Simulation summary

a mean-field microkinetic model on rev-vdW-DF2 (worse than guessing on published processes) predicts that thermal ALD of Ir on Ir(100) using Ir(C$_2$H$_4$)$_2$(acac) and B$_2$H$_6$ (doses: 10 Pa for 2 s then 100 Pa for 10 s, with 5 s purges, acac: acetylacetonate) (remark: this model missed its lab check; the precursor already loosens a ligand as it lands; the model has no sink for the precursor's carbon, so any that stays limits growth; saturation is unsure, as dense layers rebuild the surface; no growth of Ir, with solid B favoured; that may be false, as this functional puts deposition too far uphill) has a net Ir gain per ALD cycle at a substrate temperature of 200 °C of 0.00 atoms/nm², a net Ir gain per ALD cycle at a substrate temperature of 300 °C of 0.00 atoms/nm² and a net Ir gain per ALD cycle at a substrate temperature of 400 °C of 0.00 atoms/nm².